Computed values

Within r2SCAN ΔSCF on r2SCAN+rVV10 geometries, a surface Cu atom (bonded to 8 Cu, and to N of the adsorbate; 0.1 Å above the adsorbate-free surface's top heavy atom; one of 2 alike) beside intact adsorbed NH2 on bare Cu(100) (coverage 0.99 per nm²) is found to have a binding energy of the Cu 2p3/2 photoemission line (zero at the Fermi level, calibrated using one measured line) of 932.38 eV, a ΔBE(Cu 2p3/2) vs. the substrate peak of -0.43 eV, an initial-state component of the Cu 2p3/2 binding energy shift with respect to the substrate line of -0.34 eV and a core-hole screening contribution to the Cu 2p3/2 BE shift relative to the substrate signal of -0.09 eV.

A surface Cu atom (bonded to H and O; 0.8 Å below the adsorbate-free surface's top heavy atom) beside reacted trisilylamine (split into H8NSi3 (on Cu and O) and H (on Cu)) on bare Cu₂O (111) substrate (adsorbate coverage of 0.81 per nm²) was studied in PBEsol ΔSCF on r2SCAN+rVV10 geometries (remark: its lab check passed, but had no case like this; another termination may be more stable; the surface is metastable, as it has a lower form; its calibration, in a metal, may not carry over; other products may be lower; less sure for a transition metal in a compound), where its E_B(Cu 2p3/2) (adsorbate-free surface E_vac = 0, calibrated to one experimental line) equals 937.52 eV.